crystal  space group  functional  density of states within about 0.2 eV of the Fermi energy [states/eV per atom]
cubic TaF3Cl  Pm-3m  LAK  0.392
tetragonal Hf2VGe2  P4/mbm  SG4  0.528